Computed values

optB86b-vdW run on monolayer WSe2 on a polar monolayer of α-In2Se3-type In2S3, 2×2 on √3×√3 cells, rotated by 30°, the polar layer strained to fit, the polar layer's dipole away from WSe2, which lies on its sixfold side (remark: not checked against measurements; rough, as the gap is nearly or fully closed) finished: electrostatic potential step (vacuum above minus below) = -0.976 V
r²SCAN+rVV10 run on α-In₂Se₃-type AlGaTe₃ QL, atomic order Te-Al-Te-Ga-Te (bottom first), polar form: fourfold metal down, structure: reversed, fourfold metal up, lattice of the polar form (remark: not checked against measurements; the polar form is unstable) finished: electrostatic potential step (vacuum above minus below) = 1.267 V